First-principles data

* Cl-terminated Si0.5Ge0.5(100)-(2×1) (one Cl per dimer atom), one impact of a neutral 50 eV Ar atom, incident at 55° from the normal, on a line that passes 1.64 Å from Cl 2.0 Å above the top and 1.44 Å from Cl 1.9 Å above the top, slab at 0 K: r²SCAN molecular dynamics (remark: one trajectory, not a mean) final kinetic energy E_k of the atoms left behind after a 500 fs simulation 7.44 eV, change in potential energy ΔU at the end of the trajectory, t = 500 fs 11.00 eV, total energy absorbed by the damping that represents the bulk at the final time of 500 fs 9.20 eV
* α-quartz SiO2(0001) with 9.7 geminal silanols per nm², after adding 2.8 HF per nm², one impact of a neutral 25 eV Ar atom, incident along the normal, aimed at a point 0.1 Å from the highest Si atom, on a line that passes 1.57 Å from H 1.6 Å above the top and 1.78 Å from O 1.6 Å above the top, slab at 0 K: r²SCAN molecular dynamics (remark: the total energy wasn't well conserved; one trajectory, not a mean) final kinetic energy E_k of the atoms left behind after a 578 fs simulation 3.29 eV, change in potential energy ΔU at the end of the trajectory, t = 578 fs 4.73 eV, total energy absorbed by the damping that represents the bulk at the final time of 578 fs 17.39 eV